compound; symmetry; method; hyperbolic bandwidth [eV]; mean imaginary part of the interband dielectric function from 800 to 2500 nm
LaIrPtIn5; Imm2; DFT (r2SCAN); 0.00; 36
PdZnIn; Cmcm; DFT (r2SCAN); 0.00; 32